Calculated properties

rev-vdW-DF2 with HSE06 band edges run on wurtzite beryllium oxide (P63mc), point defect H_i, Δμ_i = 0 for all elements, relative to the elemental phases (remark: not checked against measurements) finished: formation energy (E_F = E_g/2) = 2.91 eV, most stable charge state with the Fermi level at midgap = 1 e
LDA run on Ga,Ta-codoped polar orthorhombic ZrO2 (Pca2₁) with 12.5% Ga and 12.5% Ta on the cation sites, σ = 0, single SQS configuration, Zr24Ga4Ta4O64 (remark: not checked against measurements) finished: polycrystalline bulk modulus in the Hill approximation = 192 GPa, Hill-averaged shear modulus = 93 GPa